Simulation summary

Q: What does DFT (PBE) give for orthorhombic MnNb2Si6 in No. 21?
A: The density of states within about 0.2 eV of the Fermi level is 0.270 states/eV per atom, the spin polarisation near the Fermi level is -51.19 % and the largest spin moment on one atom is 0.977 μB.

Q: What does PBE+D3(BJ) give for a sheet of rhombohedral BiSbSeTe2 in No. 160 (2 layers)?
A: The cleavage energy is 0.45 J/m².